Calculated properties

We ran LAK on r2SCAN geometries on an O atom (bonded to 2 In and 1 Ga; 3.83 Å from the defect) at an O vacancy (charge +2; the missing O was bonded to 2 In and 1 Ga; nearest metals Ga at 2.1 Å, In at 2.3 Å, In at 2.4 Å, In at 3.4 Å and In at 3.6 Å) in amorphous In-Ga oxide (In:Ga = 2:1) (remark: such values missed their lab check; a learned potential made the glass) and found that its C_Q(¹⁷O) is 4.11 MHz.
When an O atom (bonded to 3 Ga; 2.65 Å from the defect) at interstitial H (charge -1; as a hydroxyl; nearest metals Ga at 2.4 Å, In at 2.7 Å, In at 2.8 Å, Ga at 3.0 Å and Ga at 3.1 Å) in a-In-Ga-O (cation ratio In:Ga = 1:1) is calculated with LAK on r2SCAN geometries (remark: such values missed their lab check; a learned potential made the glass; it may ionize in a larger cell; metals trap two of the electrons, and in HSE06 such forms are almost never as stable as charge +1), the C_Q(¹⁷O) is 4.51 MHz.
When an O atom (bonded to 2 In and 1 Ga; 3.16 Å from the defect) at interstitial H (charge -1; as H on metal; nearest metals In at 1.8 Å, In at 2.1 Å, In at 2.3 Å, In at 2.8 Å and In at 3.5 Å) in a-In-Ga-O (cation ratio In:Ga = 3:1) is calculated with LAK on r2SCAN geometries (remark: such values missed their lab check; a learned potential made the glass; usually not the lowest form at this charge), the C_Q(¹⁷O) is 5.42 MHz.
We ran r²SCAN on an O atom (bonded to 3 In and 1 Zn; 3.85 Å from the defect) at an O vacancy holding one H (charge -1; as H on metal; the missing O was bonded to 4 In; nearest metals In at 2.0 Å, In at 2.0 Å, In at 2.5 Å, In at 2.5 Å and Zn at 3.4 Å) in amorphous oxide with a metal composition of In:Ga:Zn = 10:1:1 (remark: such values missed their lab check; a learned potential made the glass; it may ionize in a larger cell; metals trap two of the electrons, and in HSE06 such forms are almost never as stable as charge +1) and found that its C_Q(¹⁷O) is 2.25 MHz and its asymmetry ηQ of the quadrupole coupling tensor is 0.70.
When an O atom (bonded to 1 In, 1 Ga and 2 Zn at 1.87 to 2.16 Å) in amorphous oxide with a metal composition of In:Ga:Zn = 3:2:1 (quenched sample no. 4, free of defects) is calculated with HSE06 on r2SCAN geometries (remark: such values missed their lab check; a learned potential made the glass), the C_Q(¹⁷O) is 2.73 MHz.
When an O atom (bonded to 1 In, 1 Ga and 1 Zn; 3.02 Å from the defect) at an O vacancy (charge 0; the missing O was bonded to 2 In and 2 Zn; nearest metals In at 1.3 Å, Zn at 2.1 Å, In at 2.4 Å, Zn at 3.1 Å and Zn at 3.1 Å) in amorphous In-Ga-Zn oxide (In:Ga:Zn = 2:1:3) is calculated with HSE06 on r2SCAN geometries (remark: such values missed their lab check; a learned potential made the glass), the C_Q(¹⁷O) is 5.31 MHz.
We ran HSE06 on r2SCAN geometries on an O atom (bonded to 2 In and 1 Ga; 3.08 Å from the defect) at an O vacancy (charge +2; the missing O was bonded to 2 In and 2 Ga; nearest metals Ga at 2.3 Å, In at 2.4 Å, Ga at 2.4 Å, In at 2.4 Å and Ga at 3.3 Å) in a-In-Ga-O (cation ratio In:Ga = 1:2) (remark: such values missed their lab check; a learned potential made the glass) and found that its C_Q(¹⁷O) is 5.40 MHz.
We ran HSE06 on r2SCAN geometries on an O atom (bonded to 2 In and 1 Ga; to 2 In, 1 Ga and 1 Zn without the defect; 2.87 Å from the defect) at interstitial H (charge -1; as a hydroxyl; nearest metals Ga at 2.5 Å, In at 2.7 Å, In at 2.8 Å, In at 3.0 Å and Ga at 3.0 Å) in amorphous oxide with a metal composition of In:Ga:Zn = 2:3:1 (remark: such values missed their lab check; a learned potential made the glass; it may ionize in a larger cell; metals trap two of the electrons, and in HSE06 such forms are almost never as stable as charge +1) and found that its C_Q(¹⁷O) is 5.96 MHz.